DFT results

PBE+D3(BJ) gives Hf2SnS2Se4 (Cm) a computed Eg of 0.33 eV.
GGA-PBEsol gives a Pb-for-Al substitution (Pb_Al) in A15 V3Al (1 out of 8) a cell length a of 4.782 Å, a mean dopant-site bond length (CN = 12) of 2.786 Å and an atomic volume change ΔΩ/Ω0 of 1.804 %.
optB86b-vdW gives a W-for-Hf substitution (W_Hf) in HfZrC (Pmn21) (1 out of 8) (remark: doubtful: it includes the strain energy of another functional's geometry) a substitution energy of 0.78 eV.
GGA-PBEsol gives FeNiTlTeS (C2221) (remark: not the ground state) an average bond length from Te to its 4 closest atoms of 2.527 Å.
r²SCAN gives EuZn2As2 (P-3m1) (remark: doubtful) an electronic density of states near the Fermi level (within about 0.4 eV) of 0.375 states/eV per atom and a spin polarisation near the Fermi level of 78.64 %.
PBE+D3(BJ) predicts that a sheet of tetradymite-type Bi2Te2Se (R-3m) (1 layer) has an average electron effective mass of 0.09 m₀.
GGA-PBEsol predicts that a C-for-N substitution (C_N) (site 1 of 2) in β-Si3N4 (P63/m) (1 out of 16) has a cell spin magnetic moment of 1 μ_B and a largest on-site spin moment of 0.373 μ_B.
rigid-ion Morse (force field) predicts that Mg2SiGeO6 (Cm) has a mean atomic volume of 10.7 Å³/atom.
GGA-PBE predicts that the (100) face of MgZnHgTe3 (Imm2) (8.9 Å thick) has a computed Eg^dir of 1.637 eV.
r²SCAN gives an As-for-Se substitution (As_Se) (site 7 of 7) in Nb2W2SSe7 (Pm) (1 out of 14) an electronic density of states near the Fermi level (within about 0.4 eV) of 0.402 states/eV per atom.
LDA gives a neutral Si antisite on the Ge site (Si_Ge) (site 2 of 2) in Ge3Si (C2/m) (biaxial ε∥ = +0.8% in (100) ({111} in cubic indices), 32 atoms/cell) a computed largest energy gap near the Fermi level of 0.215 eV and a computed E_LUMO − E_HOMO of 0.215 eV.
r²SCAN predicts that the neutral As vacancy (V_As) (site 6 of 6) in Ga7AlAs8 (Pm) (32 atoms/cell) has an average displacement of first-nearest-neighbor atoms away from the defect site of -0.196 Å and a largest displacement of a host atom of 0.728 Å.
LDA gives the (111) face of awaruite (Ni3Fe) (4.0 Å thick) an electronic density of states near the Fermi level (within about 0.2 eV) of 1.181 states/eV per atom, a spin polarisation near the Fermi level of -70.68 % and a largest on-site spin moment of 2.754 μ_B.
Measurements on bulk NaNbO3 (Pbcm) find a band gap of 3.28 eV (approximate). GGA-PBE gives the (11-20) face of NaNbO3 (R3c) (10.8 Å thick) a computed Eg of 2.64 eV.
GGA-PBEsol gives SrEuSi2Ge2 (Imm2) a magnetization M of 1.13 μB/atom.
GGA-PBEsol predicts that the (001) surface of rock-salt ScN (Fm-3m) (13.4 Å film) has an electronic density of states near the Fermi level (within about 0.2 eV) of 0.016 states/eV per atom.